{"compound": "clean Ru(0001) surface", "system": "bis(ethylcyclopentadienyl)ruthenium adsorbed on a full inhibitor layer of pinacolborane (bound by HBpin → BC6H12O2* + ½ H2; 2.5 per nm²), simulation cell cross-section 1.57 nm²", "method": "optB88-vdW//r²SCAN+rVV10", "remark": "not checked against measurements", "non-dissociative adsorption energy (negative if bound) [eV]": -0.81}
{"compound": "amorphous SiO2 surface with an OH density of 4.1 nm⁻²", "system": "reaction C6H6O3P* + H* → PhPO3H2 at a full inhibitor layer of phenylphosphonic acid (bound by PhPO3H2 + OH* → PC6H6O3* + H2O; 3.4 per nm²), simulation cell cross-section 1.45 nm²", "method": "transition-state theory on r²SCAN+rVV10", "remark": "this method missed its lab check on layers' densities and losses; one patch of a glass that a learned potential made; the saddle may be that of another motion; the slab has a lower form", "Arrhenius parameter E_a for the forward rate constant at 250 °C [eV]": 2.58, "common logarithm of the preexponential factor (in s⁻¹) of the forward rate constant at 250 °C": 14.9, "log10 of the forward rate constant in s⁻¹ at 250 °C": -9.9, "log10 of the backward rate constant (s⁻¹) at 250 °C": 10.6}
{"compound": "clean Cu(111) surface", "system": "(1-ethyl-1,4-cyclohexadiene)(ethylbenzene)ruthenium adsorbed on a full inhibitor layer of pyridine (bound by pyridine → C5H4N* + ½ H2; 4.7 per nm²), simulation cell cross-section 1.48 nm²", "method": "rev-vdW-DF2//r²SCAN+rVV10", "remark": "not checked against measurements", "non-dissociative adsorption energy (negative if bound) [eV]": -0.60}
{"compound": "TiN (100), bare", "system": "reaction [C6H6N]* + WOCl4 → Cl* + [C6H6N]WOCl3 at a full inhibitor layer of aniline (bound by aniline → C6H6N* + ½ H2; 4.5 per nm²), simulation cell cross-section 1.78 nm²", "method": "optB88-vdW//r²SCAN+rVV10", "remark": "not checked against measurements; other bonds change too", "net reaction energy with reactants and products at infinite separation [eV]": 0.55}